PET-MAD-S 1.6 (machine-learned potential) run on PtCu6Zn [P4/mmm], neutral Cu vacancy (site 1 of 2), 32-atom cell, from the pure elements finished: defect formation enthalpy ΔH_f = 1.08 eV
PBEsol+DMFT run on Ti₂RhNiSb₂ [R3m], (11-20) surface plane, 4.2-Å-thick slab finished: calculated E_g = 0.00 eV
HSE06 run on LaCu₂GaSn [P4/nmm], (100) surface plane, 6.6-Å-thick slab finished: calculated E_g = 0.00 eV
PBEsol run on Lu2GeSiO7 [Cm], neutral Cu interstitial, 33-atom cell, from the pure elements finished: defect formation enthalpy ΔH_f = 3.80 eV
PET-OMat-S (machine-learned potential) run on Co₄Ni₃ [P6₃/m] finished: V/N = 10.8 Å3/atom
HSE06 run on TiGeO₄ [P2/c], Er at the Ti position (Er_{Ti}), on 1 of 4 sublattice sites finished: calculated energy of the lowest unoccupied state relative to the highest occupied state = 0.273 eV, total magnetization of the cell = 4 μB, largest local magnetic moment (spin contribution) = 3.058 μB
PET-OMAD-S (machine-learned potential) run on Ru₃Pd₃Al₂Ga₄ [C2/m] finished: ΔE_f = -0.64 eV per atom
HSE06 run on NbIr₂Cu, (100) film, ~8 Å thick ({110} of the parent tetragonal lattice), outermost Cu replaced by Zn finished: mean density of states in a window of roughly ±0.2 eV centred on E_F = 0.673 states/eV per atom
HSE06 run on GdAgSi [P-62m], (10-10) surface plane, 18.1-Å-thick slab finished: calculated E_g = 0.00 eV
PET-MAD-S 1.6 (machine-learned potential) run on TiNbCSn [P-6m2], Ga at the Sn position (Ga_{Sn}) (next to 6 Nb and 6 Sn), on 1 of 8 sublattice sites finished: energy of substitution = -0.56 eV
HISS run on CoAs₂O₆ [P-31m], (10-11) surface plane, 6.1-Å-thick slab (remark: not the ground state) finished: calculated E_g = 4.90 eV
rev-vdW-DF2 run on ThZr3N4I4 [I4mm] finished: V/N = 23.1 Å3/atom
HSE06 run on Sr3Ga3Si2SbO14 [P321], Pb substituting for Ga, 1 in 6 finished: energy of substitution = 4.55 eV
HISS run on Cu₃Sn₂Bi [P6₃/mmc], (10-10) surface plane, 3.6-Å-thick slab finished: mean density of states in a window of roughly ±0.2 eV centred on E_F = 0.427 states/eV per atom
r²SCAN run on YPtPdIn [F-43m], Zn at the Pt position (Zn_{Pt}), on 1 of 8 sublattice sites finished: mean density of states in a window of roughly ±0.4 eV centred on E_F = 0.449 states/eV per atom
HISS+SOC run on SnPtS₃Se [Cm], sheet, 2-layer slab (remark: doubtful) finished: ionization potential (IP) = 7.14 eV